DFT results

Task: estimate the r2SCAN meta-GGA result for NbPt5 [Cmmm].
Answer: Nb 4d orbital occupancy per atom 4.0, normalized first moment of the occupied Nb 4d projected density of states about E_F -4.01 eV, Pt 5d orbital occupancy per atom 8.9 and normalized first moment of the occupied Pt 5d projected density of states about E_F -3.73 eV

Q: What does r2SCAN meta-GGA give for V4PtGa [Cmc21]?
A: The Ga 4p orbital occupancy per atom is 2.6 and the normalized first moment of the occupied Ga 4p projected density of states about E_F is -3.44 eV.